First-principles data

When a shorted capacitor of polar (Pca21) Hf0.5Zr0.5O2 (001) between Ti-ended TiN(111) electrodes (8 cation planes thick, ordered alloy, rock-salt TiN strained to fit the film, abrupt single-domain model, polarization counted from cubic fluorite, with Nb in place of the metal of the electrode's first plane at its top interface, polarized away from the top interface) is calculated with HSE06 band edges on the r2SCAN+rVV10 line-up (remark: this method missed its lab check; the film became distorted at an interface), the EC − EF at the interface that the polarisation points away from is 1.43 eV, the electron barrier height for polarization directed toward the interface is 0.82 eV, the hole barrier Φh at the interface with negative bound polarization charge is 4.30 eV and the hole Schottky barrier height with polarization pointing toward the interface is 4.91 eV.

We ran RPBE on r2SCAN+rVV10 geometries on the CoSi2(001)/Pca2_1-Hf0.5Zr0.5O2(001)/CoSi2(001) junction in short circuit with Co termination of both electrodes (8 cation planes thick, ordered alloy, fluorite-type CoSi2 strained to fit the film, abrupt single-domain model, polarization counted from cubic fluorite) (remark: the same calculation in HSE06 missed its lab check; the electrode is strained by up to 5.1%) and found that its EC − EF at the interface that the polarisation points away from is 1.26 eV and its hole Schottky barrier height with polarization pointing toward the interface is 1.41 eV.

We ran LDA on r2SCAN+rVV10 geometries on a shorted capacitor of tetragonal (P4mm) BaTiO3 (001) on SrO-ended SrRuO3(001) and under Au(001) (17 cation planes thick, ending in TiO2, cubic perovskite SrRuO3 and fcc Au strained to fit the film, abrupt single-domain model, polarized away from the top interface) (remark: the same calculation in HSE06 missed its lab check; sensitive to the k-mesh; a band edge is near the Fermi level in r2SCAN+rVV10, so carriers may spill into the film) and found that its EC − EF at the interface that the polarisation points away from is 0.04 eV, its electron barrier height for polarization directed toward the interface is -0.02 eV, its hole barrier Φh at the interface with negative bound polarization charge is 1.74 eV and its hole Schottky barrier height with polarization pointing toward the interface is 1.80 eV.

We ran TASK on r2SCAN+rVV10 geometries on a shorted capacitor of tetragonal (P42/nmc) ZrO2 (100) between O-ended RuO2(100) electrodes (8 cation planes thick, clamped to the polar phase's lattice, pseudocubic indices, fourfold axis in the plane along the polar phase's long axis, rutile RuO2 strained to fit the film, single domain) (remark: the same calculation in HSE06 missed its lab check; an electrode reconstructed; an interface reacted; sensitive to spin) and found that its electron barrier height averaged over both interfaces is 3.14 eV and its (Φp,top + Φp,bottom)/2 is 2.16 eV.